Calculated properties

A C atom (in C10H14CuO4; bonded to 3 H and C, and to Mo of the surface) of the adsorbed product of the step Cu(acac)2 → Cu(acac)* + acac* on clean Mo(110) (θ = 0.89 nm⁻²) was studied in RPBE ΔSCF on r²SCAN+rVV10 geometries (remark: not checked against measurements; the product may have lower forms), where its C 1s binding energy shift relative to C bonded to 4 H in gas-phase CH4, with the work function of the adsorbate-free surface added equals -1.36 eV.
Within DFT-r2SCAN, an In atom (bonded to 5 O; 2.73 Å from the defect) at interstitial H (charge +1; as a hydroxyl; nearest metals Ga at 2.3 Å, Ga at 2.5 Å, Zn at 2.6 Å, In at 2.7 Å and Zn at 3.2 Å) in amorphous mixed oxide of indium, gallium and zinc in the atomic proportions 2:2:1 (remark: not checked against measurements; a learned potential made the glass; without the cell's charged background, about 0.2 eV higher per unit of positive charge; with the core hole its sign may differ) is found to have an initial-state ΔBE(In 1s) vs. the In mean in the defect-free film of 0.14 eV and an initial-state indium 1s core-electron binding energy minus that of the same atom without the defect of 0.14 eV.
Within HSE06 ΔSCF on r²SCAN+rVV10 geometries, a C atom (in C6H18N3Sn; bonded to 3 H and N; one of 6 alike) of the adsorbed product of the step Si-H* + Sn(NMe2)4 → Si-Sn(NMe2)3* + HNMe2 on Si(100)-(2×1) with two H atoms per dimer, one at each end (θ = 0.85 nm⁻²) (remark: not checked against measurements; the product may have lower forms) is found to have a C 1s core-level shift relative to C bonded to 3 H and N in gas-phase Sn(NMe2)4 of -1.15 eV.
Within scalar-relativistic PBE0, a two-atom system of uncharged O and I in free space (lowest-lying state found, central collision (b = 0), energy in the centre-of-mass frame) (remark: not checked against measurements) is found to have a distance of closest approach at 1000 eV of 0.4741 angstrom and a distance of closest approach at 3000 eV of 0.3072 angstrom.
Within PBEsol ΔSCF on r²SCAN+rVV10 geometries, a C atom (bonded to 2 H, N and C) of gaseous (3-aminopropyl)triethoxysilane (APTES) (isolated molecule) is found to have a C 1s core ionization energy (vacuum-level reference, calibrated using one measured peak) of 290.97 eV and a C 1s core-level shift with respect to C bound to 4 H atoms in gaseous CH4 of 0.13 eV.
Within RPBE ΔSCF on r²SCAN+rVV10 geometries, a surface Ru atom (bonded to 9 Ru, and to O of the adsorbate; 1.2 Å below the adsorbate-free surface's top heavy atom) beside intact adsorbed MeSO3H on Ru(0001)-p(2×2)-O (θ = 1/4, hcp sites) (θ = 0.99 nm⁻²) (remark: its lab check passed, but had no case like this; at best metastable, as a reacted form is lower) is found to have a binding energy of the Ru 3d5/2 photoemission line (zero at the Fermi level, calibrated using one measured line) of 279.73 eV and a Ru 3d5/2 CLS relative to the substrate component of -0.26 eV.
Within ωB97X-D3(BJ), gaseous B(NH2)3⁺ (doublet, cation of: triaminoborane) is found to have a Hirshfeld charge on B of 0.28 e, a minimum q_Hirshfeld among the NH₂ ligands of 0.07 e, a max. Hirshfeld charge per NH2 ligand of 0.33 e, a Hirshfeld spin population on the B atom of 0.01, a Hirshfeld spin population per amido ligand (lowest value) of -0.02 and a highest Hirshfeld spin population of any NH2 group of 0.51.
Within RPBE//r²SCAN+rVV10, the etch step F2(g) → F (on its neighbour Si and a further Si) + F (on its neighbour Si), with the surface's Si-Si parted (the first reaction of F2 near the Ge-Si dimer bond of (*Si)2(*SiF)GeF) on Si0.5Ge0.5(100)-(2×1), with one F on each dimer atom (at a site where one Ge atom starts bonded to F at 1.74, Si at 2.40, Si at 2.41, Si at 2.46 Å, 1.22 nm² cell) (remark: not checked against measurements; one random arrangement of the alloy) is found to have an adsorption energy of the unreacted molecule (negative = exothermic) of 0.23 eV and a reaction energy relative to the separated reactants of -5.21 eV.